With r²SCAN, we obtain for SnTi₃C(011) [Cmcm, orthorhombic] a γ_surf of 1.9 J m⁻².
With r²SCAN, we obtain for Bi8NiSi7O28 [P1] an enthalpy of formation of -2.1 eV atom⁻¹.